First-principles data

r²SCAN+rVV10 run on α-cristobalite SiO₂(101) at a hydroxyl coverage of 4.9 nm⁻² (one OH per silanol Si), reaction O-GaEt2* + H2O2 → O-GaEt(OEt)* + H2O (oxidant's insertion; following O-H* + GaEt3 → O-GaEt2* + C2H6; the grafted Ga is bonded to one O and one OH of the surface), cell area 1.63 nm² finished: change in the cell's outward dipole (after the step, with any gaseous product gone, from the surface before the step) = 0.13 e Å